We ran RPBE//PBE0-D3(BJ) on the gas-phase reaction cyclo[C(CO)CHCHCHCH] → cyclo[CCHCHCHCH] + CO (remark: not checked against measurements) and found that its reaction enthalpy at 298 K is 328.9 kJ/mol.
When Li migration by the interstitial mechanism in WSi2 (space group I4/mmm) is calculated with r2SCAN, the Bader charge of Li (at the transition state) is 0.76 e, the magnetic moment of Li (at the transition state) is 0.0 μB, the relaxation volume (at the transition state) is 13.9 Å³, the shortest Li-Si distance (at the transition state) is 1.86 Å and the shortest Li-W distance (at the transition state) is 2.16 Å.